surface of dried amorphous SiO₂, with exposed Si atoms under strain and 1.4 free OH per square nanometre, surface Si atom (bonded to 3 O, and to Cl of the adsorbate; 1.5 Å below the adsorbate-free surface's top heavy atom) beside reacted HfCl4 (split into Cl3Hf (on O) and Cl (on Si)), θ = 0.69 nm⁻²; r2SCAN on r2SCAN+rVV10 geometries (remark: one small patch, and a learned potential made the glass; the surface is metastable, as it has a lower form; other products may be lower); atoms-in-molecules (AIM) charge on Si in the ground state: 3.17 e; final-state Bader charge of Si, including the core-hole charge: 3.25 e
bare Si(100) p(2×2) surface with tilted dimers, surface Si atom (bonded to 3 Si, and to O of the adsorbate; 0.4 Å below the adsorbate-free surface's top heavy atom) beside reacted Mo(CO)6 (split into C5MoO5 (on Si) and CO (on Si)), θ = 0.85 nm⁻²; r2SCAN on r2SCAN+rVV10 geometries (remark: other products may be lower); atoms-in-molecules (AIM) charge on Si in the ground state: 0.20 e; final-state Bader charge of Si, including the core-hole charge: -0.54 e